DFT results

KH4ClF4 (C2) was studied in r2SCAN+rVV10, where its magnetic moment equals 0.00 μB per atom.

Al<sub>3</sub>C<sub>2</sub>Fe<sub>6</sub>Mn<sub>3</sub> (P4/mmm) was studied in DFT (r2SCAN) (remark: the magnetic order is undecided), where its magnetic moment equals 0.90 μB per atom.

Within DFT (r2SCAN), ordered LiMg<sub>0.5</sub>Zn<sub>0.5</sub>Pt<sub>2</sub> (I4<sub>1</sub>/amd) is found to have a magnetic moment of 0.00 μB per atom.

Be2Zn2P3 (I-4m2) was studied in DFT (r2SCAN), where its magnetic moment equals 0.00 μB per atom.

Within DFT (r2SCAN), CuMgY (P-62m) is found to have a magnetic moment of 0.00 μB per atom.

Ag3VS4 (P-43m) was studied in DFT (r2SCAN), where its magnetic moment equals 0.00 μB per atom.

Within DFT (r2SCAN), AuNaS<sub>2</sub> (C2/m) is found to have a magnetic moment of 0.00 μB per atom.

Within r2SCAN+D4, I<sub>3</sub>RhTe<sub>6</sub> (R-3c) is found to have a magnetic moment of 0.00 μB per atom.